DFT results

- trigonal MgZnO₂ (P3m1, No. 156): WC (remark: doubtful: it includes the strain energy of another functional's geometry) E_f -2.07 eV atom⁻¹
- Ti2Ru3P2 (R3m): DFT (LDA) (remark: doubtful: it includes the strain energy of another functional's geometry) E_f -0.75 eV atom⁻¹